DFT results

| Crystal | Symmetry | Functional | Result |
|---|---|---|---|
| As3Gd3SbZr | Pm-3m, cubic | r²SCAN | largest atomic moment 7.04 μB; magnetisation 0.00 T; size of the spin polarisation at Fermi level 0.0 %; lead of parallel spins over the best other order -10 meV per magnetic atom |
| FeH2InO4 | Cc, monoclinic | r²SCAN | largest atomic moment 3.82 μB; magnetisation 0.00 T; lead of parallel spins over the best other order -126 meV per magnetic atom |